Calculated properties

a single Pt adatom on Al(111) under 3% of biaxial compression
functional: transition-state theory on RPBE with r2SCAN+rVV10's prefactor
remark: not checked against measurements; only a scale, as the barrier is under 3 kT
per-path rate constant for hopping in the lowest-barrier direction at 250 °C: 2.1e+11 s⁻¹
per-path rate constant for hopping in the lowest-barrier direction at 400 °C: 3.6e+11 s⁻¹

freestanding anatase (I41/amd) TiO2 (101) slab with 6 cation layers, p(2×1), clean surfaces, 2 substitutional Lu at Ti sites with 1 O vacancy per 39 Å² cell, dopants in the surface cation layer
functional: one-shot HSE06 on r2SCAN+rVV10 orbitals and geometries
remark: the same calculation in r2SCAN+rVV10 missed its lab check
ΔE_seg(Lu) relative to the middle of the film, < 0 if favorable: -0.056 eV per Lu

4H-SiC (space group P6_3mc, no. 186), Al dopant on a C site, 4H, Al_C(h) in an off-center, vacancy–interstitial-complex-like geometry, charge +4, 1 unpaired electron
functional: r2SCAN + T-matrix
remark: not checked against measurements; the defect's scattering is probably a little low; a charged defect's resonance can depend on the cell's size; leaves out scattering by the defect's spin or reorientation; rough, as its electronic state depends on the k-points
f_res,min from the phonon scattering phase shifts, sharp or broad resonance: 5.0 THz

amorphous GaZnO_x (Ga/Zn = 1/5), O atom (bonded to 3 Zn; 3.52 Å from the defect) at an O vacancy holding two H (charge +2; as one H on metal and a hydroxyl; the missing O was bonded to 4 Zn; nearest metals Zn at 1.9 Å, Zn at 1.9 Å, Zn at 2.3 Å, Zn at 2.9 Å and Zn at 3.1 Å)
functional: r2SCAN
remark: such values missed their lab check; a learned potential made the glass
electric quadrupole coupling constant C_Q of the O-17 nucleus: 4.22 MHz
η (EFG): 0.60

amorphous 2:3:1 indium-gallium-zinc oxide, In atom (neighbours O at 2.05, 2.07, 2.09 and 2.11 Å; nearest metal Zn at 2.83 Å; 2.69 Å from the defect) at interstitial H (charge +1; as a hydroxyl; nearest metals Ga at 2.3 Å, In at 2.6 Å, In at 2.7 Å, In at 2.9 Å and In at 2.9 Å)
functional: r2SCAN
remark: not checked against measurements; a learned potential made the glass; without the cell's charged background, about 0.2 eV higher per unit of positive charge; with the core hole its sign may differ
initial-state ΔBE(In 1s) vs. the In mean in the defect-free film: 0.11 eV
defect-induced initial-state shift in the In 1s binding energy of the same atom: 0.16 eV

bixbyite In2O3 (space group Ia-3), Al on In's site next to Al on In's site, charge +1, spin 1/2, on the In site with 6 O at a mean 2.18 Å and the In site with 6 O at a mean 2.19 Å, about C1 symmetry, nucleus: In with 6 O at 2.11 to 2.32 Å, 2.32 Å from the atom with the most spin
functional: r2SCAN on HSE06 geometries
remark: the isotropic part lacks core polarization
isotropic hyperfine coupling constant a_iso for ¹¹⁵In: -221 MHz
¹¹⁵In anisotropic HF coupling A_aniso (A∥ = A_iso + 2A_aniso): -4.79 MHz

amorphous In-Zn oxide (In:Zn = 5:1), O atom (bonded to 3 In; 3.42 Å from the defect) at an O vacancy (charge +2; the missing O was bonded to 4 In; nearest metals In at 2.3 Å, In at 2.7 Å, In at 2.7 Å, In at 2.9 Å and In at 3.5 Å)
functional: HSE06 on r2SCAN geometries
remark: such values missed their lab check; a learned potential made the glass; includes a lasting rearrangement of the glass
electric quadrupole coupling constant C_Q of the O-17 nucleus: 5.34 MHz

single-layer Al2Se3 with an α-In2Se3-type structure, in a form with sixfold metals and the middle anion centred (AbCaB), on its own relaxed lattice
functional: PBEsol
remark: not checked against measurements
relative energy with respect to the polar structure: 59.76 meV per 5-atom cell

thermal ALD of RuAl on Al/Ru-terminated RuAl(110) from Ru(chd)(CO)3, then Al(CH3CH(CH2)CH3)3, doses: 10 Pa for 2 s then 100 Pa for 10 s, with 5 s purges, chd: 1,3-cyclohexadiene
functional: a mean-field microkinetic model on rev-vdW-DF2 (worse than guessing on published processes)
remark: this model missed its lab check; growth from the precursor alone may be false; the model has no sink for the precursor's carbon, so any that stays limits growth; no growth of RuAl, with solid Al2O3 favoured; that may be false, as this functional puts deposition too far uphill; not yet steady
net Al GPC at 100 °C: 0.018 atoms/nm²
net Ru GPC at 100 °C: 0.0075 atoms/nm²

amorphous Ta2O5 with 4.7 OH per nm², surface O atom (bonded to Ta, and to Ti of the adsorbate; 1.0 Å below the adsorbate-free surface's top heavy atom) beside the adsorbed product of the step O-H* + O-Ti(NMe2)3* → (O)2Ti(NMe2)2* + HNMe2 (earlier: Ti(NMe2)4 binds at O-H and loses NMe2 as HNMe2), coverage 0.79 per nm²
functional: HSE06 ΔSCF on r2SCAN+rVV10 geometries
remark: its lab check passed, but had no case like this; one small patch, and a learned potential made the glass; the surface is metastable, as it has a lower form; the product may have lower forms
binding energy E_b of the oxygen 1s level with respect to the vacuum level of the surface without adsorbates (calibrated to one measured line): 534.46 eV
O 1s binding energy shift relative to the substrate peak: -0.85 eV

Zn2SnO4 (P4122) with Ce on 12.5% of the Sn sites (1.5×10²¹ cm⁻³), periodic array of neutral dopants, at the undoped r2SCAN lattice, no spin-orbit coupling
functional: TASK on r2SCAN geometries
remark: not checked against measurements
ratio of doped to pristine conduction band velocity where E_F would lie with one electron per dopant, corrected for the array's zone folding: 1.02
conduction-band unfolding weight at the nominal Fermi energy for one electron per impurity: 89 %
cerium admixture in the conduction band at the level reached if each dopant gave one electron: 1.6 %
projection of the pristine host conduction band onto the atom the dopant replaces, at the Fermi energy assuming one electron per dopant: 3.1 %

cubic Y2O3 (space group Ia-3, no. 206), defect pair of a vacancy on the O sublattice and a vacancy on the Y sublattice, charge 0, spin 1/2, on the Y site with 6 O at a mean 2.28 Å, about C1 symmetry, nucleus: O with 3 Y at 2.28 to 2.39 Å, with the most spin
functional: r2SCAN on HSE06 geometries
remark: this charge is never the stable one; in a test radical the isotropic part was over 25% off the all-electron value
Fermi contact hyperfine coupling a_iso of ¹⁷O: -87.7 MHz
axial component of the ¹⁷O hyperfine tensor, (A∥ − A_iso)/2: -116 MHz